- HfNbSe3Te (Pm, monoclinic): DFT (PBEsol) electronic density of states near the Fermi level (within about 0.4 eV) 0.499 states/eV per atom
- ordered ZnSe0.5Te0.5 (P3m1, trigonal), Bi at the Te position (Bi_{Te}) (site 4 of 4), 1 in 12: DFT (r2SCAN) substitution energy E_sub 2.09 eV
- CoTeO3 (Pnma), (001) surface, 5.3 Å film: hybrid DFT (HSE06) (remark: not the ground state) conduction band minimum below the vacuum level 2.77 eV
- Hf3CrAl3Ge2 (P31m, trigonal), neutral Al vacancy (V_{Al}), 27-atom cell, from the pure elements: AM05 (remark: doubtful: it includes the strain energy of another functional's geometry) defect formation energy 2.27 eV
- RhPt3In (Cmcm), (001) surface, 3.9 Å film: DFT (r2SCAN) average nearest-neighbor distance 2.698 Å, distance between the top and bottom atomic planes of the slab 2.793 Å, minimum nearest-neighbour distance 2.619 Å
- ThPtAl (P31m, trigonal), neutral Th vacancy (V_{Th}), 54-atom cell, from the pure elements: DFT (PBEsol) (remark: doubtful) defect formation energy 3.45 eV
- Pb4S3Se (Pmmn), (010) surface, 9.0 Å film: PET-OMat-S (machine-learned potential) surface energy σ 0.22 J m-2
- Nb6FeRh (Pm-3, cubic), neutral Fe vacancy (V_{Fe}), 32-atom cell: hybrid DFT (HSE06) electronic density of states near the Fermi level (within about 0.4 eV) 0.581 states/eV per atom
- Cr3B2 (101) (P4/mbm, tetragonal), 8.9 Å film: hybrid DFT (HSE06) electronic density of states near the Fermi level (within about 0.2 eV) 0.417 states/eV per atom
- Ni4Mn3Fe (I4/mmm): hybrid DFT (HSE06) electronic density of states near the Fermi level (within about 0.4 eV) 0.272 states/eV per atom, spin polarisation of the electronic states near the Fermi level -18.20 %, maximum site-projected spin moment 3.994 Bohr magnetons
- Pd2AgZn (P4/mmm, tetragonal), Ga at the Zn position (Ga_{Zn}), 25% Ga: hybrid DFT (HSE06) electronic density of states near the Fermi level (within about 0.4 eV) 0.213 states/eV per atom
- Zr2InC (R-3m, rhombohedral), Mg at the In position (Mg_{In}), 1 in 7: DFT (r2SCAN) substitution energy E_sub 1.01 eV
- Li2TeI6 (R-3, rhombohedral): rVV10 min. optical phonon freq. at Γ (imag. as negative) 47.41 cm-1
- CrIrGa2 (110) (Fm-3m, cubic), 10.7 Å film: MS-B86bl WF 4.65 eV
- Y4MnGe8 (Pmm2, orthorhombic), neutral Mn antisite on the Ge site (Mn_{Ge}) (site 2 of 8), 26-atom cell: DFT (PBEsol) (remark: doubtful) mean radial displacement of the defect's first coordination shell (positive outward) -0.284 Å, largest atomic shift in the host crystal 0.363 Å
- AgCu2PS4 (Pmn21, orthorhombic), Se at the S position (Se_{S}) (site 1 of 3), 1 in 16: mBEEF (remark: doubtful: it includes the strain energy of another functional's geometry) substitution energy E_sub 0.36 eV
- Sc2IrAl (110) (P4/mmm, tetragonal), 9.3 Å film: BEEF-vdW calculated bandgap energy 0.00 eV
- Ru4Ir4Co (I4/mmm), (100) surface, 8.0 Å film: DFT (PBEsol) average nearest-neighbor distance 2.550 Å, distance between the top and bottom atomic planes of the slab 6.477 Å, minimum nearest-neighbour distance 2.518 Å
- V3Mo3Si2 (10-10) (R32, rhombohedral), 9.7 Å film: DFT (PBEsol) WF 4.22 eV
- ScNi5Ga7 (C2): hybrid DFT (HSE06) (remark: doubtful: the average over energy may be far from the value at the Fermi level itself, and can even change the other way) electronic density of states near the Fermi level (within about 0.4 eV) 0.339 states/eV per atom
- Co2NiAl4 (11-20) (R3m, rhombohedral), 5.4 Å film: DFT (PBEsol) WF 4.30 eV
- Cd3S2Te (010) (Fdd2, orthorhombic), 6.4 Å film: DFT (LDA) conduction band minimum below the vacuum level 4.22 eV
- RhZnSb (110) (F-43m, cubic), 4.3 Å film: PBEsol+DMFT calculated bandgap energy 0.00 eV
- Sn4Ge3Si5 (Pmm2, orthorhombic), neutral Ge vacancy (V_{Ge}) (site 2 of 3), 24-atom cell: hybrid DFT (HSE06) electronic density of states near the Fermi level (within about 0.4 eV) 0.176 states/eV per atom